Calculated properties

The (010) facet of orthorhombic Ca2PPt (Amm2) (6.4 Å slab) was studied in r2SCAN+SOC, where its work function Φ equals 3.54 eV.
Within PBEsol, the (11-20) facet of trigonal HfNSc (P3m1) (4.8 Å slab) is found to have a density of states within about 0.2 eV of the Fermi energy of 1.162 states/eV per atom.
Within PBEsol, cubic ordered CdSe0.75S0.25 (P-43m) is found to have a Δn (n_e − n_o) of 0.000.
Within PET-OMat-S (machine-learned potential), orthorhombic MoRh8Ta (Cmmm) is found to have an E_f of -0.14 eV/atom.
The (10-10) facet of hexagonal Al3PdZr2 (P6_3/mmc) (13.9 Å slab) was studied in HSE06, where its density of states within about 0.2 eV of the Fermi energy equals 0.644 states/eV per atom.
Within TPSS, a neutral Sn-on-Pb antisite (next to 6 S) in Pb4SnS4Se (C2/m) (30-atom cell, from the pure elements) (remark: doubtful: it includes the strain energy of another functional's geometry) is found to have a formation enthalpy of 0.31 eV.
Within LDA, Au substituting for Ta (site 1 of 2) in hexagonal O11SrTa4 (P6_322) (sublattice concentration 1/8) (remark: doubtful: it includes the strain energy of another functional's geometry) is found to have an energy of substitution of 11.60 eV.
Within SevenNet-0+D3(BJ) (machine-learned potential), hexagonal RbSe (P-62m) is found to have an E_f of -0.98 eV/atom.
A (110) thin film of BrMgSbSe2 (thickness t ≈ 11 Å (ordered-cell indices), Cl substitution at the outermost Br sites) was studied in HSE06, where its ionisation energy equals 6.19 eV.
Within LDA, Bi substituting for Se (next to 2 Ta and 1 W) in triclinic S3SeTaW (P1) (sublattice concentration 1/4) is found to have a density of states within about 0.4 eV of the Fermi energy of 0.396 states/eV per atom.
CrB-type ScSi (Cmcm) was studied in WC, where its density of states within about 0.4 eV of the Fermi energy equals 0.536 states/eV per atom.
Within SOGGA, the (110) facet of monoclinic Ag2RhSr4 (C2/m) (13.2 Å slab) is found to have a work function Φ of 2.58 eV.
triclinic BrO7Pb4 (P1) (middle impurity pair) was studied in LDA (remark: doubtful: it includes the strain energy of another functional's geometry), where its E(pair) − E(isolated defects) equals -0.279 eV.
Within LDA, AgPd7Al (Imm2) (remark: doubtful: it includes the strain energy of another functional's geometry) is found to have an energy of mixing ΔE_mix (reference states: Pd8Al and Ag8Al, both in space group I4/mmm) of -13.66 meV/atom.
trigonal GeMg4O8Si (P3m1) was studied in SevenNet-0+D3(BJ) (machine-learned potential), where its aggregate shear-wave velocity V_S equals 4.202 km/s and its Debye temperature from elastic constants equals 630.2 K.
monoclinic CrCsTe2 (C2/m) was studied in PBEsol, where its Voigt–Reuss–Hill shear modulus equals 20.99 GPa, its E_VRH equals 52.82 GPa, its largest local spin magnetic moment μ_spin equals 3.081 μ_B, its Poisson's ratio ν_H in the Hill approximation equals 0.258, its longitudinal sound speed in the polycrystalline material equals 3.311 km/s and its aggregate shear-wave velocity V_S equals 1.890 km/s.
Within r2SCAN+rVV10, the (11-20) facet of hexagonal MgTi5 (P-6m2) (7.3 Å slab) is found to have a density of states within about 0.2 eV of the Fermi energy of 1.092 states/eV per atom.
Ga substituting for Fe (site 1 of 2) in monoclinic Cs7F15Fe4 (P2_1/c) (sublattice concentration 1/8) was studied in r2SCAN, where its length of lattice vector a equals 7.897 angstrom, its b equals 11.04 angstrom, its unit-cell edge length c equals 11.62 angstrom, its average distance from the impurity site to the 6 nearest atoms equals 1.911 angstrom and its volume change per atom equals -0.379 %.
The (11-20) facet of rhombohedral BeCd3S2Te2 (R3m) (8.4 Å slab) was studied in PBEsol, where its surface formation energy equals 0.28 J m⁻².
trigonal Ge4Ni6Pt (P3m1) was studied in HISS, where its density of states within about 0.4 eV of the Fermi energy equals 0.288 states/eV per atom.
Zn substituting for In (3-fold site) in hexagonal Ba3In5 (P6_3/mmc) (sublattice concentration 1/20) was studied in r2SCAN, where its density of states within about 0.4 eV of the Fermi energy equals 0.480 states/eV per atom.
hexagonal ordered Hf0.75Zr0.25N (P-6m2) was studied in LDA, where its density of states within about 0.4 eV of the Fermi energy equals 0.249 states/eV per atom.
Within r2SCAN, a neutral vacant Pd site (next to 6 Ba and 1 Rh) in rhombohedral AuBa6Pd2Rh (R3) (simulation box of 30 atoms) is found to have an avg. 1NN radial relaxation around the defect (+ outward, − inward) of 0.121 angstrom and a maximum atomic displacement in the host lattice of 0.593 angstrom.
The (10-10) surface of LiYbCu2P2 (P-3m1) (13.6 Å film) was studied in MS0, where its work function Φ equals 4.40 eV.